Computed values

formula & symmetry & case & functional & remark & result \\
\hline
amorphous InGaZnO$_4$ & - & Zn atom (bonded to 5 O; 3.17 Å from the defect) at an O vacancy holding one H (charge -1; as H on metal; the missing O was bonded to 2 Ga and 1 Zn; nearest metals Zn at 1.6 Å, Ga at 1.8 Å, Ga at 1.9 Å, Zn at 3.2 Å and In at 3.3 Å) & LAK on r²SCAN geometries & such values missed their lab check; a learned potential made the glass; it may ionize in a larger cell; metals trap two of the electrons, and in HSE06 such forms are almost never as stable as charge +1 & ⁶⁷Zn quadrupolar coupling constant C_Q 23.0 MHz \\
Mo(NMe2)4 adsorbed on TiN(111), with a full layer of O in the places of the next N & - & molecular adsorbate, areal density 1.08 nm⁻² & vdW-DF2 & not checked against measurements; an idealized termination; a bond of the surface opens & E$_{slab}$+ads − E$_{slab}$ − E$_{ads}$,free -2.02 eV \\
one Ca atom on free-standing monolayer 1H-TaS2 with two S vacancies, one in each face and as close as they can be & - & - & rev-vdW-DF2 & the same calculation in r2SCAN+rVV10 missed its lab check & penetration transition-state energy vs. free atom -1.24 eV; energy relative to bulk Ca at the transition state for passing through 0.63 eV; energy relative to an adatom on the pristine sheet at the transition state for passing through 3.57 eV \\
gaseous ZrF & - & name: zirconium monofluoride & ωB97M-V without VV10//ωB97X-D3(BJ) & a ground state's spin is unsure & total dipole moment 1.70 D \\
diamond-cubic Ge & Fd-3m & interstitial H next to interstitial H, at the measured lattice, charge 0, Cs symmetry, local vibrational mode: the highest of 4, mainly a stretch of H-H & DFT (r2SCAN) & the cell may be too small & mode kinetic energy fraction on the second of the defect's two H atoms 0.50; kinetic energy distribution (KED) fraction for one of the two H atoms in the defect 0.50; angle between ⟨100⟩ and the displacement of the other of the two H atoms in the defect 14 deg \\
clean Cu(111) surface & - & reaction HfCp(NMe2)3 → Hf(C5H5)(NMe2)2* + NMe2* (HfCp(NMe2)3 = (cyclopentadienyl)tris(dimethylamido)hafnium) at a full inhibitor layer of methanesulfonic acid (bound by MeSO3H → CH3SO3* + ½ H2; 5.4 per nm²), 1.48 nm² of surface per supercell & r²SCAN+rVV10 & a surface atom is drawn up, over an unknown barrier; an inhibitor lifts off the surface, over an unknown barrier; an unconfirmed saddle; includes a rearrangement of the surface; the inhibitors move aside, over an unknown barrier; the reference layer relaxed to a lower form & partial charge of the reacting Hf atom at the transition state from Bader analysis 2.40 e; partial charge of the reacting N atom at the transition state from Bader analysis -1.16 e \\
gaseous AsCl2(SH) & - & name: dichloro(sulfanyl)arsine & binary-encounter-Bethe (BEB) theory on Hartree-Fock orbitals with an ωB97M-V threshold & not checked against measurements & electron-impact TICS at 100 eV 12.6 Å²; electron-impact TICS at 200 eV 9.59 Å²; electron-impact TICS at 500 eV 5.41 Å²; electron-impact TICS at 1000 eV 3.23 Å² \\
dissociation step *CCHCHCHCCHCHC → *CHCHCHC + *CCHCHC on I/Rh(111) with 3.0 I atoms per nm² already on the surface & - & slab area 1.01 × 10⁻¹⁴ cm² per cell & rev-vdW-DF2 & not checked against measurements & reaction energy at infinite separation of the adsorbed species -0.17 eV \\
Mo & Im-3m & Li migration by the vacancy mechanism, on Mo's site, paired with a vacancy of Mo & RPBE on r²SCAN geometries & not checked against measurements & migration barrier in all three dimensions 1.19 eV; highest saddle-point energy for solute jumps, relative to the most stable solute–vacancy pair 0.46 eV; vacancy–solute binding energy, positive for attraction 0.01 eV \\
a-SiO$_2$ with CH$_3$ bonded to surface Si at 4.1 groups/nm² & - & surface C atom (bonded to 3 H, and to C of the adsorbate; 1.7 Å below the adsorbate-free surface's top heavy atom) beside reacted butanal (turned into C5H11O (with CH3 from the slab, on Si)), at a coverage of 0.69/nm² & HSE06 ΔSCF on r²SCAN+rVV10 geometries & its lab check passed, but had no case like this; one small patch, and a learned potential made the glass; other products may be lower & E$_B$(C 1s) (adsorbate-free surface E$_{vac}$ = 0, calibrated to one experimental line) 289.20 eV \\
C & Fd$\bar{3}$m & iodine substitutional, q = +1 & DFT (PBEsol) & from a small supercell, whose images affect the defect strongly & separation between the iodine atom and each of its 3 nearest carbon atoms 1.93 angstrom; separation between iodine and its 4th closest neighboring carbon atom 1.97 angstrom \\
Ni(dmap) adsorbed on Ni(111) & - & dmap: 1-dimethylamino-2-propoxide & rev-vdW-DF2 & this method missed its lab check & E$_f$ [Ni(s)/CH$_4$(g)/H$_2$O(g)/NH$_3$(g)/H$_2$(g) references] 3.97 eV \\
an adlayer of CH3 on Hf/N-terminated HfN(100) & - & 1.03 nm² cell & RPBE//rev-vdW-DF2 & not checked against measurements; the surface itself rearranges; a forced packing, past saturation; the program warned about an electronic state & mean adsorption energy per adsorbate at 12.7 per nm² (negative values mean binding) -0.68 eV \\
gaseous PtI4 & - & - & PBE0-D3(BJ) & a species has a lower, rearranged form & singlet → triplet spin-state energy ΔE 13.2 kJ/mol \\
La-Nb co-doped m-HfO$_2$ (P21/c), 3.12 cat% La and 3.12 cat% Nb & - & fully relaxed Hf$_{30}$LaNbO$_{64}$ supercell, one special quasi-random structure & DFT (PBEsol) & not checked against measurements & energy above the polar orthorhombic phase (Pca2_1) -50.6 meV per formula unit \\
surface dissociation step C$_2$H$_2$(ad) → 2 CH(ad) on ruthenium(10$\bar{1}$5) & - & - & RPBE//rev-vdW-DF2 & not checked against measurements & reaction energy at infinite separation of the adsorbed species -0.34 eV \\
La-substituted rutile TiO$_2$ (8-f.u. supercell, 2 La_Ti, 1 oxygen vacancy) & - & film orientation: (101), in-plane lattice: clamped to MoO$_2$, space group: P1, configuration: lowest in energy found & DFT (PBEsol) & not checked against measurements; the rutile cell is probably only metastable; the rutile cell is partly reconstructed; for one orientation of the dopants & min. optical phonon freq. at Γ (23 atoms/cell, no NAC) 58 cm-1; highest Γ-point optical phonon frequency (23-atom cell, without LO-TO splitting) 853 cm-1 \\
Ta$_3$I$_7$ & Cmce & - & rev-vdW-DF2 & not checked against measurements & formation energy (from solid Ta and I₂ gas) -0.7 eV per atom \\
m-ZrO$_2$ & - & platinum on the zirconium site, ground-state configuration in each charge state & hybrid DFT (HSE06) & not checked against measurements & P$_{min}$ (q = 0), lowest principal value of the elastic dipole tensor P$_{ij}$ (P > 0 for expansion) -10.5 eV; median of the three elastic dipole tensor eigenvalues for the defect with charge 0 (positive when the crystal tends to expand) -1.1 eV; largest principal value of the elastic dipole tensor in charge state 0 (positive for lattice expansion) 4.6 eV \\
clean In$_2$O$_3$(111) surface of the bixbyite phase & - & reaction InCl3(THF)* + 3 H* (on O) → In vacancy holding 3 H + InCl3(THF)(g) at a top In atom (originally bonded to 5 O), periodic surface cell, 1.78 nm² in area & HSE06-D3(BJ)//r²SCAN+rVV10 & not checked against measurements; a state may be metastable; the last uptake includes an O atom's return to its site & etch product desorption energy 2.93 eV \\
gas-phase dissociative electron attachment e⁻ + BCl2(OMe) → BCl(OMe) + Cl⁻ & - & - & B2GP-PLYP-D3(BJ)//ωB97X-D3(BJ) & not checked against measurements & thermochemical threshold E$_{th}$(0 K) 1.56 eV \\
Nb$_5$Si$_3$ & I4/mcm & r2SCAN-relaxed structure & r²SCAN + Boltzmann transport with a constant mean free path & this method missed its lab check & Hall carrier concentration n$_H$ at 295 K (from the magnitude of the mean R$_H$) 1.21 ×10²² cm⁻³; Hall mobility μ$_H$ at 295 K per nanometer of mean free path 2.90 cm2/V·s \\
In4AsP3 & P-43m & interstitial Mo, an ordered alloy, in the growth that favours it most, with chemical potentials relative to the elements of -0.74 eV for Mo & r²SCAN+rVV10 with HSE06 band edges & a lower state may be missing; the defect may not keep this charge in a larger cell; an unsure finite-size correction; not checked against measurements & defect formation energy of the +5 charge state for E$_F$ at the valence band edge 3.41 eV \\
rutile modification of TiO$_2$ & - & (001)-oriented film, in-plane lattice constants fixed to those of WO$_2$, space group I$\bar{4}$ & r²SCAN+rVV10 & not checked against measurements & energy cost of straining the stress-free cell 206.2 meV per formula unit; in-plane stress (σ$_{xx}$ + σ$_{yy}$)/2 (tensile positive) 10.7 GPa; biaxial epitaxial strain η (negative = compressive, positive = tensile) 6.62 % \\
gaseous CrF & - & name: chromium monofluoride & binary-encounter-Bethe (BEB) theory on Hartree-Fock orbitals with an ωB97M-V threshold & not checked against measurements; Hartree-Fock's electronic state may differ from DFT's & maximum total electron-impact ionization cross section 4.52 Å²; energy of the electron-impact ionisation cross-section maximum 91 eV \\
bare W(110) & - & reaction Mo(PhEt)2 → C16H19Mo* + H* (by C-H scission; Mo(PhEt)2 = bis(ethylbenzene)molybdenum), 1.13 nm² cell, gas at 10 Pa & transition-state theory on r²SCAN+rVV10 & this method missed its lab check on sticking probabilities; a lower, reacted state exists; a structure isn't fully relaxed; crowded by its periodic images & log10 of the reactive sticking probability at 250 °C 0.0 \\
gas-phase reaction cyclo[C(CH2CH3)(SiH3)CHCHCHCH] → cyclo[CH(CH2CH3)CHCHCHCH] + SiH2 & - & - & r²SCAN+rVV10//PBE0-D3(BJ) & the same calculation in ωB97M-V missed its lab check on main-group barriers; the saddle lies below the separated products & ΔH‡ at 298 K for one step 256.3 kJ/mol \\
amorphous In-Ga mixed oxide with a molar In-to-Ga ratio of 3:1 & - & In atom (bonded to 6 O; 3.41 Å from the defect) at an O vacancy holding one H (charge -1; as H on metal; the missing O was bonded to 2 In and 1 Ga; nearest metals In at 2.0 Å, In at 2.0 Å, In at 3.4 Å, In at 3.4 Å and In at 3.5 Å) & LAK on r²SCAN geometries & such values missed their lab check, which had only other elements; a learned potential made the glass; metals trap two of the electrons, and in HSE06 such forms are almost never as stable as charge +1 & ¹¹⁵In NQCC (C_Q) 314 MHz \\
a-Al$_2$O$_3$ surface at a coverage of 7.2 OH/nm² & - & band of the bend of OH bonded to Al (mixed with the Al-O stretch of OH bonded to Al; the higher in wavenumber of 2 such; 2 modes per cell), computational cell 1.1 nm² in area & r²SCAN+rVV10 & not checked against measurements; one small patch, and a learned potential made the glass & IR intensity per cell with the field normal to the surface 2.2 km/mol \\
periclase (MgO) & - & arsenic interstitial defect, under the most favourable growth conditions for the dopant, Δμ_As = 0 eV relative to the elemental phase & r²SCAN with HSE06 band edges & a lower state may be missing; an unsure finite-size correction; the guest may have taken a host atom's site; not checked against measurements & defect formation energy of the +5 charge state for E$_F$ at the valence band edge 1.33 eV \\
gas-phase reaction CH3CH2CH2N(CH3)CH3 → CH3CH2CH2 + N(CH3)2 & - & - & CCSD(T)//PBE0-D3(BJ) & not checked against measurements & ΔH$_r$(T = 298 K) 328.6 kJ/mol \\
amorphous In-Zn mixed oxide with a molar In-to-Zn ratio of 1:2 & - & O atom (of a hydroxyl; neighbours In at 2.11 Å (which has 4 O), In at 2.18 Å (6 O); H at 0.992 Å; 0.99 Å from the defect) at an O vacancy holding two H (charge +2; as one H on metal and a hydroxyl; the missing O was bonded to 2 In and 2 Zn; nearest metals Zn at 1.9 Å, In at 2.0 Å, In at 2.3 Å, Zn at 3.0 Å and Zn at 3.5 Å) & DFT (r2SCAN) & not checked against measurements; a learned potential made the glass; without the cell's charged background, about 0.2 eV higher per unit of positive charge; with the core hole its sign may differ & initial-state chemical shift of the O 1s binding energy from its mean in the defect-free film 0.38 eV; O 1s BE shift (initial state only, same atom, defective minus pristine) 0.73 eV \\